Simulation summary

- monoclinic hafnium oxide (space group No. 14), Sr substituting for Hf, charge -1, spin 1/2, about C1 symmetry, nucleus: Hf with 7 O at 2.02 to 2.43 Å, 2.02 Å from the atom with the most spin: r2SCAN on HSE06 geometries (remark: this charge is never the stable one; the isotropic part lacks core polarization) isotropic ¹⁷⁷Hf hyperfine coupling a -21.4 MHz, axial ¹⁷⁷Hf hyperfine coupling b (A∥ = a + 2b) -0.81 MHz